crystal & symmetry & case & theory & remark & E_vac − E_VBM [eV] & measured \\
\hline
ordered Hf0.75Ti0.25Se2 & - & 2D sheet & DFT (PBEsol) & - & 5.28 & - \\
wurtzite indium(III) phosphide & - & (10-10) surface, film thickness 10.8 Å & DFT (r2SCAN) & - & 5.35 & InP (F-43m): ionisation energy 5.85 eV \\
ordered Sn0.5Ge0.5Se & - & 2D sheet & revTPSS & - & 4.37 & - \\
ordered AlP0.8As0.2 & R3m, no. 160 & (11-20) surface, film thickness 7.8 Å & DFT (LDA) & - & 5.82 & - \\
MoSSe & P-3m1, no. 164 & 2D sheet, 1L & PBE+D3(BJ) & doubtful & 5.97 & - \\
ordered Ga0.5Sc0.5N & R3m, no. 160 & (11-20) surface, film thickness 6.6 Å & DFT (LDA) & - & 4.38 & - \\
α-cristobalite silicon dioxide & P4_12_12, no. 92 & (001) surface, film thickness 21.1 Å & DFT (PBEsol) & - & 8.08 & SiO2 (amorphous): ionisation energy 9.4 eV \\
clinopyroxene magnesium metagermanate & C2/c, no. 15 & (001) surface, film thickness 7.7 Å & HSEsol & doubtful: the cells may differ in a second way, such as a distortion that only some of them made, so their differences needn't come from the stated change & 7.71 & - \\